With SCAN, we obtain for a (10-10) film of CV2 (about 10 Å thick) a density of states within about 0.2 eV of the Fermi energy of 0.696 states/eV per atom. Calculations on substitutional Cd on the Al site (Cd_Al) (site 1 of 2) in ScInAl2N4 (space group I-4) (under -1% of biaxial strain in the (001) plane, 12.5% Cd) with DFT-PBEsol yield a lattice parameter a of 4.640 Å, a lattice parameter c of 9.427 Å, a mean dopant–neighbour distance over the 4 closest atoms of 2.204 Å and a volumetric strain based on volume per atom of 2.479 %. As measured, AlAs (F-43m) has an ionisation energy of 6 eV. With PBE0@PBE, we obtain for B3 aluminum arsenide (110) (6.1 Å film) a VBM depth below vacuum of 6.13 eV. Calculations on GaAl2N3 (010) (space group Imm2) (14.1 Å film) with BLYP (remark: doubtful: it includes the strain energy of another functional's geometry) yield a surface formation energy of 2.08 J/m2. Calculations on a sheet of InSbSeTe2 (space group R3m) (2 layers) with PBE+D3(BJ) yield a mean nearest-neighbour distance of 2.930 Å, a thickness excluding van der Waals radii of 16.43 Å and an average spacing between neighboring layers of 9.632 Å. Calculations on GeSi3 (110) (space group Cmcm) (12.7 Å film, hydrogen-capped) with DFT-PBEsol yield an electron affinity (EA) of 3.82 eV. With DFT-r2SCAN, we obtain for Ag2CuSn (100) (space group Pmn2_1) (9.2 Å film) a work function Φ of 4.48 eV. With DFT-r2SCAN, we obtain for a (100) slab of tetrapalladium sulfide (Pd4S) (space group P-42_1c) (7.7 Å film) a work function Φ of 4.88 eV.